First-principles data

Crystal & Space group & System & Functional & Electron affinity (EA) [eV] \\
\hline
NaCd4As3(11-20) slab & R-3m, #166 & 8.9 Å thin film & DFT-r2SCAN & 4.22 \\
Li4SSe & P4/mmm & (101) surface, 6.7 Å film & DFT-PBEsol & 1.33 \\